According to r²SCAN+rVV10, PaOSeCl [R3m, rhombohedral] has a Vzz(Pa) of 62.4 ×10²¹ V/m², an asymmetry parameter of the electric field gradient at Pa of 0.00, a Vzz(O) of -2.89 ×10²¹ V/m², an asymmetry parameter of the electric field gradient at O of 0.00, a magnitude of the O quadrupole coupling constant of 1.79 MHz and a highest ν_NQR(O) of 0.536 MHz.
According to r2SCAN meta-GGA, MgTiRh2 [P4/mmm, tetragonal] has a Vzz(Mg) of -0.03 ×10²¹ V/m², a Vzz(Ti) of 1.40 ×10²¹ V/m², an asymmetry parameter of the electric field gradient at Ti of 0.00, a magnitude of the Ti quadrupole coupling constant of 8.35 MHz, a highest ν_NQR(Ti) of 1.79 MHz and a Vzz(Rh) of -3.80 ×10²¹ V/m².
At the r2SCAN meta-GGA level, CsAtF2 [R-3m] shows a Vzz(F) of 14.3 ×10²¹ V/m² and an asymmetry parameter of the electric field gradient at F of 0.00.
At the r²SCAN+U level, AgV2(P2O7)2 [P-1, triclinic] shows a Vzz(Ag) of -11.1 ×10²¹ V/m² and an asymmetry parameter of the electric field gradient at Ag of 0.61.
According to r2SCAN meta-GGA, TiIr2Ga2 [Pmmn, orthorhombic] has a Vzz(Ti) of 3.85 ×10²¹ V/m², an asymmetry parameter of the electric field gradient at Ti of 0.54, a magnitude of the Ti quadrupole coupling constant of 23.0 MHz and a highest ν_NQR(Ti) of 4.77 MHz.
At the r2SCAN meta-GGA level, Gd2AgAl3 [R-3m] shows a Vzz(Gd) of 7.43 ×10²¹ V/m², an asymmetry parameter of the electric field gradient at Gd of 0.00, a magnitude of the Gd quadrupole coupling constant of 228 MHz, a highest ν_NQR(Gd) of 114 MHz, a Vzz(Ag) of 1.78 ×10²¹ V/m² and an asymmetry parameter of the electric field gradient at Ag of 0.00.
At the r²SCAN+rVV10 level, NiNSe [P2_1/c, monoclinic] shows a Vzz(Ni) of -3.96 ×10²¹ V/m², an asymmetry parameter of the electric field gradient at Ni of 0.02, a magnitude of the Ni quadrupole coupling constant of 15.5 MHz, a highest ν_NQR(Ni) of 7.76 MHz, a Vzz(N) of -11.4 ×10²¹ V/m² and an asymmetry parameter of the electric field gradient at N of 0.00.
According to r2SCAN meta-GGA, Ni2FeGa [P4/mmm, tetragonal] has a Vzz(Ni) of 3.97 ×10²¹ V/m², an asymmetry parameter of the electric field gradient at Ni of 0.08, a magnitude of the Ni quadrupole coupling constant of 15.5 MHz, a highest ν_NQR(Ni) of 7.78 MHz, a Vzz(Fe) of -5.51 ×10²¹ V/m² and an asymmetry parameter of the electric field gradient at Fe of 0.00.
At the r²SCAN+rVV10 level, Y8Te4SeS3 [R-3m, rhombohedral] shows a Vzz(Se) of -2.24 ×10²¹ V/m², an asymmetry parameter of the electric field gradient at Se of 0.00, a Vzz(S) of -0.68 ×10²¹ V/m², an asymmetry parameter of the electric field gradient at S of 0.48, a magnitude of the S quadrupole coupling constant of 1.14 MHz and a highest ν_NQR(S) of 0.590 MHz.
According to r²SCAN+rVV10, (HBr)2(HI) [Cmc21] has a Vzz(I) of 81.4 ×10²¹ V/m², an asymmetry parameter of the electric field gradient at I of 0.29, a magnitude of the I quadrupole coupling constant of 1354 MHz, a highest ν_NQR(I) of 400 MHz, a Vzz(Br) of 62.3 ×10²¹ V/m² and an asymmetry parameter of the electric field gradient at Br of 0.16.
According to r2SCAN meta-GGA, BiCoSe2 [R-3m, rhombohedral] has a Vzz(Bi) of 48.3 ×10²¹ V/m², an asymmetry parameter of the electric field gradient at Bi of 0.00, a magnitude of the Bi quadrupole coupling constant of 493 MHz, a highest ν_NQR(Bi) of 82.2 MHz, a Vzz(Co) of 3.64 ×10²¹ V/m² and an asymmetry parameter of the electric field gradient at Co of 0.00.
According to r²SCAN+U+rVV10, Co(AsF6)2 [P-1] has a Vzz(Co) of 8.68 ×10²¹ V/m², an asymmetry parameter of the electric field gradient at Co of 0.22, a magnitude of the Co quadrupole coupling constant of 88.2 MHz, a highest ν_NQR(Co) of 18.8 MHz, a Vzz(As) of 3.38 ×10²¹ V/m² and an asymmetry parameter of the electric field gradient at As of 0.20.
At the r2SCAN meta-GGA level, CaInAl [P-6m2, hexagonal] shows a Vzz(Ca) of 0.10 ×10²¹ V/m², an asymmetry parameter of the electric field gradient at Ca of 0.00, a magnitude of the Ca quadrupole coupling constant of 0.097 MHz, a highest ν_NQR(Ca) of 0.021 MHz, a Vzz(In) of 13.7 ×10²¹ V/m² and an asymmetry parameter of the electric field gradient at In of 0.00.
According to r²SCAN+U, CsV3[BP2O8(OH)2]2·2H2O [C2/m, monoclinic] has a Vzz(Cs) of -2.01 ×10²¹ V/m², an asymmetry parameter of the electric field gradient at Cs of 0.62, a magnitude of the Cs quadrupole coupling constant of 0.167 MHz, a highest ν_NQR(Cs) of 0.034 MHz, a Vzz(B) of -0.146 ×10²¹ V/m² and an asymmetry parameter of the electric field gradient at B of 0.16.
According to r2SCAN meta-GGA, ScMgAg [P-62m, hexagonal] has a Vzz(Sc) of 1.44 ×10²¹ V/m², an asymmetry parameter of the electric field gradient at Sc of 0.16, a magnitude of the Sc quadrupole coupling constant of 7.67 MHz, a highest ν_NQR(Sc) of 1.64 MHz, a Vzz(Mg) of 0.37 ×10²¹ V/m² and an asymmetry parameter of the electric field gradient at Mg of 0.22.
According to r²SCAN+rVV10, C10H7F2N3O [P-1, triclinic] has a Vzz(O) of -17.4 ×10²¹ V/m², an asymmetry parameter of the electric field gradient at O of 0.21, a magnitude of the O quadrupole coupling constant of 10.8 MHz and a highest ν_NQR(O) of 3.21 MHz.
At the r²SCAN+rVV10 level, ordered GeI0.5Cl1.5 [C2/m, monoclinic] shows a Vzz(I) of -33.9 ×10²¹ V/m², an asymmetry parameter of the electric field gradient at I of 0.03, a magnitude of the I quadrupole coupling constant of 564 MHz and a highest ν_NQR(I) of 169 MHz.
At the r2SCAN meta-GGA level, RuGe2 [C2/m] shows a Vzz(Ru) of 8.45 ×10²¹ V/m², an asymmetry parameter of the electric field gradient at Ru of 0.91, a magnitude of the Ru quadrupole coupling constant of 94.0 MHz and a highest ν_NQR(Ru) of 25.2 MHz.
At the r²SCAN+U level, LiCr3O8 [C2/m, monoclinic] shows a Vzz(Li) of -0.047 ×10²¹ V/m², an asymmetry parameter of the electric field gradient at Li of 0.70, a magnitude of the Li quadrupole coupling constant of 0.046 MHz and a highest ν_NQR(Li) of 0.025 MHz.
At the r2SCAN meta-GGA level, YGeS [I4/mmm, tetragonal] shows a Vzz(S) of -2.48 ×10²¹ V/m², an asymmetry parameter of the electric field gradient at S of 0.00, a magnitude of the S quadrupole coupling constant of 4.16 MHz and a highest ν_NQR(S) of 2.08 MHz.
At the r2SCAN meta-GGA level, Y3Rh9Si2Sb3 [P-62m, hexagonal] shows a Vzz(Y) of 1.61 ×10²¹ V/m², an asymmetry parameter of the electric field gradient at Y of 0.24, a Vzz(Si) of -2.29 ×10²¹ V/m², an asymmetry parameter of the electric field gradient at Si of 0.00, a Vzz(Sb) of -2.42 ×10²¹ V/m² and an asymmetry parameter of the electric field gradient at Sb of 0.29.
At the r2SCAN meta-GGA level, Li2TiOS2 [P2_1/c, monoclinic] shows a Vzz(Ti) of -2.75 ×10²¹ V/m², an asymmetry parameter of the electric field gradient at Ti of 0.23, a magnitude of the Ti quadrupole coupling constant of 16.4 MHz, a highest ν_NQR(Ti) of 3.50 MHz, a Vzz(O) of -0.69 ×10²¹ V/m² and an asymmetry parameter of the electric field gradient at O of 0.90.
According to r²SCAN+rVV10, C3H7N2O4PS [P21/c] has a Vzz(P) of -3.48 ×10²¹ V/m², an asymmetry parameter of the electric field gradient at P of 0.62, a Vzz(S) of 18.9 ×10²¹ V/m², an asymmetry parameter of the electric field gradient at S of 0.76, a magnitude of the S quadrupole coupling constant of 31.7 MHz and a highest ν_NQR(S) of 17.3 MHz.
According to r²SCAN+rVV10, C20H19NO4S [P1, triclinic] has a Vzz(N) of -8.03 ×10²¹ V/m², an asymmetry parameter of the electric field gradient at N of 0.07, a magnitude of the N quadrupole coupling constant of 3.97 MHz, a highest ν_NQR(N) of 3.04 MHz, a Vzz(S) of -28.1 ×10²¹ V/m² and an asymmetry parameter of the electric field gradient at S of 0.55.